When the C_N-Si_N associate in beta-Si₃N₄ (+1 charge state, spin-1/2, at N sites with 3 and 3 Si neighbors at average distances of 1.73 and 1.73 Å respectively, near-C1 symmetry) is calculated with PBEsol on HSE06 geometries (remark: this charge is never the stable one), the net spin on all the C atoms is 0.00 electrons, the net spin on all the N atoms is 0.43 electrons and the net spin on all the Si atoms is 0.56 electrons.

When the Mg_C-O_C associate in cubic diamond (C) (charge q = 0, electron spin 1, symmetry ≈ Cs) is calculated with HSE06 (remark: the ground state is unsure), the net spin on all the C atoms is 1.83 electrons, the net spin on all the Mg atoms is 0.07 electrons and the net spin on all the O atoms is 0.10 electrons.

When the F_C-Si_C associate in 4H-SiC (4H, q = 0, S = 1/2, C(k)–C(k) sites, approx. C1 symmetry) is calculated with r2SCAN on HSE06 geometries, the net spin on all the C atoms is 0.26 electrons, the net spin on all the F atoms is 0.06 electrons and the net spin on all the Si atoms is 0.68 electrons.

We ran HSE06 on the C_O-Ti_Zr associate in baddeleyite (ZrO₂) (defect charge -1, S = 1/2, O position (4 × Zr, d_avg = 2.21 Å), ~C1 point symmetry) (remark: this charge is never the stable one) and found that its net spin on all the C atoms is 0.71 electrons, its net spin on all the O atoms is 0.20 electrons, its net spin on all the Ti atoms is -0.03 electrons and its net spin on all the Zr atoms is 0.13 electrons.

When the C_O-Y_Hf associate in ordered Hf₀.₅Zr₀.₅O₂ (space group Pc, monoclinic) (polar orthorhombic, layer-by-layer Hf/Zr ordering on (001), defect charge 0, total spin 1/2, O site (nearest neighbors: 2 Hf + 2 Zr, avg. 2.19 Å), defect point group ≈ C1) is calculated with DD-PBE0 on HSE06 geometries (remark: this charge is never the stable one), the net spin on all the C atoms is 0.65 electrons, the net spin on all the Hf atoms is 0.07 electrons, the net spin on all the O atoms is 0.24 electrons, the net spin on all the Y atoms is 0.03 electrons and the net spin on all the Zr atoms is 0.02 electrons.

We ran r2SCAN on HSE06 geometries on C on O's site next to Mg on Hf's site in monoclinic HfO2 (space group P21/c) (charge -1, spin 1/2, on the O site with 3 Hf at a mean 2.08 Å, about C1 symmetry) (remark: this charge is never the stable one) and found that its net spin on all the C atoms is 0.65 electrons, its net spin on all the Hf atoms is 0.10 electrons, its net spin on all the Mg atoms is 0.01 electrons and its net spin on all the O atoms is 0.25 electrons.